Within rMS-RPBEl, Hf2Nb2NiPd (space group P4mm) (remark: doubtful: it includes the strain energy of another functional's geometry) is found to have an energy of mixing from HfNbPd and HfNbNi in the P4/nmm structure of 7.069 meV/atom.